Sn$_3$IrLa in I4mm, #107 was studied in PBEsol, where its E$_{form}$ equals -0.60 eV per atom. Ag$_4$ScY in Cmmm, #65 was studied in r2SCAN, where its intrinsic resistivity at 300 K equals 12.1 μΩ cm. Ga$_2$TeSe in R$\bar{3}$m, #166 (+1.5% shear strain between [11-20] and [1-100]) was studied in PBEsol, where its DOS within ~0.2 eV of E$_F$ equals 0.399 states/eV per atom, its mean magnitude of the group velocity on the Fermi surface equals 9.585 10⁵ m/s, its strain energy E$_s$ equals 0.478 meV per atom and its stress in shear equals 0.430 GPa. AlIr$_2$ZrY in I$\bar{4}$m2, #119 (+1.2% uniaxial strain along [001]) was studied in HSE06, where its cell volume per atom equals 19.8 Å3/atom. Ge$_2$Si in I$\bar{4}$m2, #119 (+4.5% shear strain between [001] and [110]) was studied in Tersoff (force field), where its strain energy E$_s$ equals 9.385 meV per atom and its stress in shear equals 3.072 GPa. Within EAM (force field), AuAgPt$_2$Zr$_8$ in I4/mmm, #139 is found to have a v$_t$ (polycrystal) of 1.601 km s⁻¹ and a Debye temperature from elastic wave velocities of 194.5 K. Within HSE06, K2NaAgF6 in Fm-3m (on the lattice of K2NaCuF6) (remark: doubtful: a missing or small moment may come from starting with too little spin, or none) is found to have a theoretical energy gap of 0.00 eV. IrNaS$_2$ in R$\bar{3}$m, #166 was studied in PET-MAD-S 1.6+D3(BJ) (machine-learned potential), where its c$_{44}$ equals 38.25 GPa, its VRH Poisson's ratio equals 0.262, its longitudinal wave velocity of the polycrystalline aggregate equals 4.419 km s⁻¹, its v$_t$ (polycrystal) equals 2.511 km s⁻¹ and its Debye temperature from elastic wave velocities equals 321.6 K.